Simulation summary

| formula | space group | system | theory | remark | electron effective mass [m₀] |
|---|---|---|---|---|---|
| Nb₂Re₂S₇Te | Pm | +1% [010] uniaxial strain | rVV10 | doubtful: two programs disagree under rVV10 | 2.65 |